First-principles data

- bixbyite In2O3 (space group Ia-3), Si on In's site next to interstitial O, charge 0, spin 1/2, on the In site with 6 O at a mean 2.19 Å, about C1 symmetry, nucleus: In with 7 O at 2.09 to 2.47 Å, 2.09 Å from the atom with the most spin: DD-PBE0 on HSE06 geometries (remark: this charge is never the stable one) indium-115 quadrupole coupling constant eQV_zz/h 211 MHz, spin-up minus spin-down electron count in the atom's Voronoi cell -0.006 electrons
- InGaZnO4 (space group P2/m), vacancy of Ga, Ga and Zn ordered in rows, charge -2, spin 1/2, about Cs symmetry, nucleus: In with 6 O at 2.10 to 2.25 Å, 3.49 Å from the atom with the most spin: HSE06 (remark: this charge is never the stable one; a lower, rearranged state exists; the state is in doubt) indium-115 quadrupole coupling constant eQV_zz/h 193 MHz, η_EFG 0.32, spin-up minus spin-down electron count in the atom's Voronoi cell -0.001 electrons